Computed values

B<sub>2</sub>NP in R3m (+1.5% biaxial strain in the (10-10) plane) was studied in GW (G0W0@HSE06), where its computed smallest direct gap equals 2.517 eV.
Within RS-DDH, TiSi<sub>2</sub>C<sub>3</sub> in P3m1 (+0.5% biaxial strain in the (10-10) plane) is found to have a computed smallest direct gap of 1.791 eV.